compound & system & method & remark & result \\
\hline
amorphous In-Zn oxide (In:Zn = 1:5) & O atom (neighbours Zn at 1.89 Å (which has 4 O), Zn at 1.92 Å (4 O), Zn at 1.95 Å (4 O), Zn at 2.39 Å (5 O)), defect-free, quenched sample 2, 1 eV broadening, energy scale calibrated to ZnO's measured peak & r2SCAN with a full core hole & not checked against measurements; a learned potential made the glass & oxygen K-edge photoabsorption cross section at peak 1 of 3 0.78 Mb; oxygen K-edge photoabsorption cross section at peak 2 of 3 1.06 Mb; peak absorption cross section σ$_{peak}$ at the oxygen K edge (3rd peak out of 3) 0.38 Mb \\
monoclinic O$_{2}$Zr & complex of N at the O position and Y at the Zr position, q = +3, 3-coordinate O site, point group C1 & HSE06 at r2SCAN's lattice & - & ⟨d(N–O)⟩ over 2 O neighbors of the defect N 1.343 Å \\
the aqueous cleavage of the Hf-O bond of Hf(OH)3-OHf(OH)3 (a cluster model of HfO2) by HF2⁻ & 3 further explicit waters, etchant at 1 mol/L, a path on which the metal first binds the new group & ωB97M-V/C-PCM//B3LYP-D4 & this method missed its lab check; the metal has fewer neighbors than in many solids, so may react far more easily than its film; the metal may hold too few waters; ωB97M-V's barriers on metals are below measured ones; forms with a further bridge, which can be much lower, were left out & Δ‡G at 25 °C (greatest increase from the reactants or any preceding local minimum) 68.3 kJ mol⁻¹; log10 of the per-bond transition state theory rate in s⁻¹ at 25 °C in 1 M etchant 0.8 \\
a-InGaZnO (In:Ga:Zn = 1:3:6) & O atom (bonded to 2 Ga and 2 Zn at 1.89 to 2.50 Å), quenched structure 6, no defects & r2SCAN with semicore states & such values missed their lab check; a learned potential made the glass & ¹⁷O quadrupolar coupling constant C_Q -2.67 MHz \\
F/NH-terminated β-Si$_{3}$N$_{4}$(0001) (6.0 F/nm², 6.0 NH/nm²) & ligand transfer F* + SiCl(CH3)3 → Cl* + SiF(CH3)3, which hands Cl to a top Si atom (originally bonded to 3 N and 1 F), 1.50 nm² surface cell & ωB97M-V//r2SCAN+rVV10 with a CCSD(T) cluster correction & r2SCAN+rVV10 missed its lab check on barriers & activation energy from the adsorbed state 2.55 eV; transition-state energy relative to the separated reactants 2.06 eV; reverse activation barrier relative to the adsorbed products 2.43 eV; highest overall barrier between any state and a later state, with the desorption step counted 2.55 eV \\
a-InGaZnO (In:Ga:Zn = 1:4:1) & Ga atom (bonded to 5 O at 1.86 to 2.03 Å), quenched structure 4, no defects & LAK on r2SCAN geometries & such values missed their lab check; a learned potential made the glass & gallium-71 quadrupolar coupling C_Q -11.4 MHz \\
initially clean asymmetric-dimer Ge(100)-p(2×2) with F added to a coverage of 12.5 × 10¹⁴ atoms/cm² & recoil ejection of GeF from the surface, 5.754 eV recoil along the outward surface normal applied to GeF as a unit, 2 Ge-Ge and 2 Ge-F surface bonds, Ge 1.73 Å beneath the topmost atom, 1.28 nm² supercell, T = 0 K, single MD trajectory & r2SCAN molecular dynamics & - & magnetic moment summed over the atomic spheres of the GeF at 147.75 fs 0.16 Bohr magnetons; magnetic moment summed over the atomic spheres of the GeF at 177.17 fs 0.20 Bohr magnetons \\
ferroelectric orthorhombic HfO$_{2}$ & complex of C at the O position and a missing O atom, charge -4, at a 3-fold site of O, C1 symmetry, local vibrational mode: the only one, mainly a stretch of Hf-C & HSE06 at r2SCAN's lattice & its lab check passed, but had no case like this & harmonic wavenumber 847 cm^-1 \\
single O atom inserted into amorphous Ti$_{42}$C$_{17}$N$_{41}$ & in one simulation cell, at the highest saddle point of the most favorable long-range diffusion path, 1.88, 2.00 and 2.01 Å from neighboring Ti atoms, excluding zero-point energy & RPBE on rescaled r2SCAN geometries & not checked against measurements; for H in metallic glasses such barriers are mostly above the measured ones; a learned potential made the glass & overall activation barrier per atom for permeation from triplet O$_{2}$ in the gas phase -0.21 eV; diffusion activation energy E$_{D}$ 2.89 eV \\
thulium-doped tetragonal ZrO$_{2}$ (space group P42/nmc) with Tm on 6.25% of its cation sites and compensating vacancies on 1.56% of its O sites & 0 GPa, Zr$_{30}$Tm$_{2}$O$_{63}$ quasirandom supercell, single configuration & DFT-LDA & not checked against measurements & average ion-clamped dielectric constant ε$_{∞}$ 5.52 \\
the reaction Hf(CH3O)* + H* → Hf* + CH3OH* on Hf/N-terminated HfN(100) & - & harmonic transition-state theory on r2SCAN+rVV10//rev-vdW-DF2 & the same calculation in rev-vdW-DF2 missed its lab check on barriers; the saddle is only one stage's, and another may be higher; DFT didn't follow the whole path & log10 of the forward rate constant in s⁻¹ at 200 °C, per site at unit coverages -17.3; log10 of the forward rate constant in s⁻¹ at 300 °C, per site at unit coverages -12.0; log10 of the forward rate constant in s⁻¹ at 400 °C, per site at unit coverages -8.3; log10 of the reverse reaction rate per site in s⁻¹ at unit coverages and 300 °C 10.7 \\
reaction Ti(CH3NCH2)(N(CH3)2)2(Cp)* → Ti(N(CH3)2)2(Cp)* + CH3NCH2* on Si/Ti-terminated C54-TiSi2(131) (axes a < b < c) & - & RPBE//rev-vdW-DF2 & a bond is so stretched that an adsorbate may be little more than its pieces; the barrier may be too low, as DFT didn't follow the whole path; an earlier saddle may be higher & barrier height from the adsorbed reactant to the transition state 0.37 eV \\